| crystal | symmetry | system | method | result | experimental value |
|---|---|---|---|---|---|
| AuInO2 | R-3m | uniaxial strain ∥ [11-20]: -1% | r²SCAN | unit-cell edge length a 3.324 Å; c-axis length 18.62 Å; calculated density 9.676 g/cm3; average distance from each atom to its closest neighbor 2.084 Å; minimum first-shell distance around In 2.179 Å; longest In–neighbour distance in the first coordination sphere 2.190 Å | - |
| 3R-CuAlO2 | - | biaxially strained by +2.4% in the (0001) plane | GGA-PBE | unit-cell edge length a 2.951 Å; c-axis length 16.99 Å; calculated density 4.763 g/cm3; average distance from each atom to its closest neighbor 1.899 Å; minimum first-shell distance around Al 1.951 Å; longest Al–neighbour distance in the first coordination sphere 1.951 Å | unstrained CuAlO2 (delafossite, R-3m): a = 2.852, c = 16.83 Å (powder X-ray diffraction); unstrained CuAlO2 (rhombohedral, R-3m): density = 5.104 g/cm³ (X-ray) |